Computed values

bare GaAs(110), Si atom (in Cl3Si; bonded to 3 Cl, and to Ga of the surface) of the adsorbed product of the step Si2Cl6 → SiCl3* + SiCl3* (SiCl3 = trichlorosilyl), coverage 0.74 per nm²; r2SCAN ΔSCF on r2SCAN+rVV10 geometries (remark: not checked against measurements; the product may have lower forms); core-level Si 2p3/2 binding-energy shift (relative to Si bonded to 3 Cl and Si in gaseous Si2Cl6) -2.24 eV; initial-state part of the Si 2p3/2 shift (relative to Si bonded to 3 Cl and Si in gaseous Si2Cl6) -0.47 eV; final-state (screening) part of the Si 2p3/2 shift (relative to Si bonded to 3 Cl and Si in gaseous Si2Cl6) -1.77 eV
hydroxyl-covered monoclinic HfO2(-111) with OH densities of 2.3 nm⁻² (terminal) and 2.3 nm⁻² (bridging), Si atom (bonded to 2 C and Cl, and to O of the surface) of intact adsorbed SiMe2Cl2, coverage 0.76 per nm²; PBEsol ΔSCF on r2SCAN+rVV10 geometries (remark: not checked against measurements; partly dissociated, with a bond stretched by over 18%; at best metastable, as a reacted form is lower); core-level Si 2p3/2 binding-energy shift (relative to Si bonded to 2 C and 2 Cl in gaseous SiMe2Cl2) -0.94 eV